Simulation summary

Task: estimate the SG4 result for a neutral Ti-on-Nb antisite defect ($\mathrm{Ti_{Nb}}$) in HfNbTi$_{3}$C$_{5}$ (R3m, no. 160) (40-atom cell, from the pure elements) (remark: doubtful: it includes the strain energy of another functional's geometry).
Answer: formation energy -0.4 eV

Q: What does r2SCAN meta-GGA give for a substitutional Au impurity at the Pt site ($\mathrm{Au_{Pt}}$) (next to 8 Cr and 4 Pt) in Cr$_{5}$Pt$_{3}$ (Cmmm, no. 65) (1 in 12) (remark: doubtful: it includes the strain energy of another functional's geometry)?
A: The substitution energy is 0.8 eV.

Task: estimate the r²SCAN+SOC result for the (110) facet of HfNb$_{2}$Mo (P4/mmm, no. 123) (4.6 Å film).
Answer: work function 4.3 eV

Q: What does DFT (PBEsol) give for the (110) facet of Nb$_{2}$VMo (F$\bar{4}$3m, no. 216) (8.9 Å film)?
A: The work function is 4.6 eV.

Task: estimate the PBEsol+D3 result for the (11$\bar{2}$0) facet of ordered Cd$_{0.6}$Hg$_{0.2}$Zn$_{0.2}$S (R3m, no. 160) (8.1 Å film) (remark: doubtful: it includes the strain energy of another functional's geometry).
Answer: surface energy 0.6 J/m²

Task: estimate the DFT (PBEsol) result for the (010) facet of MgBe$_{2}$Se$_{3}$ (Cc, no. 9) (11.5 Å film).
Answer: ionization potential 5.8 eV

Task: estimate the r2SCAN meta-GGA result for the (100) facet of VCo$_{2}$NiSi$_{5}$ (Imm2, no. 44) (7.5 Å film).
Answer: surface energy 2.0 J/m²

Q: What does DFT (PBEsol) give for Co$_{2}$NiAl$_{3}$ (P3m1, no. 156)?
A: The volume is 12 Å³ per atom.

Task: estimate the HISS result for an atomically thin sheet of NiCl$_{2}$ (P6$_{3}$mc, no. 186) (3 layers).
Answer: ionization potential 8.8 eV

Task: estimate the HSE12s result for an atomically thin sheet of InSiTe$_{3}$ (P$\bar{3}$1m, no. 162) (1 layer).
Answer: calculated band gap 1.5 eV

Task: estimate the MACE-MPA-0 (machine-learned potential) result for a substitutional Bi impurity at the Sb site ($\mathrm{Bi_{Sb}}$) (8-fold site) in Zr$_{5}$Sb$_{4}$ (P6$_{3}$/mcm, no. 193) (1 in 16).
Answer: substitution energy 1.0 eV

Task: estimate the r2SCAN meta-GGA result for the (110) facet of ordered Mg$_{0.5}$Cd$_{0.5}$S$_{0.5}$Se$_{0.5}$ (P4/mmm, no. 123) (8.2 Å film).
Answer: surface energy 0.3 J/m²

Q: What does vdW-DF2 give for the (10-10) surface of CaMgIn (P-62m) (20.7 Å film) (remark: doubtful: it includes the strain energy of another functional's geometry)?
A: The surface energy is 0.8 J/m².

Q: What does r2SCAN meta-GGA give for the (100) facet of Y$_{4}$ScSb$_{5}$ (I4/m, no. 87) (19.1 Å film)?
A: The surface energy is 0.8 J/m².

Task: estimate the r2SCAN meta-GGA result for a substitutional W impurity at the Mo site ($\mathrm{W_{Mo}}$) (next to 2 N) in Ta$_{3}$Mo$_{3}$CN$_{3}$ (P4mm, no. 99) (1 in 12).
Answer: substitution energy 0.3 eV

Q: What does GW (G₀W₀@PBEsol) give for TeAsI (C2/m, no. 12)?
A: The calculated widest gap near the Fermi level is 0.875 eV and the calculated gap between filled and empty levels is 0.875 eV.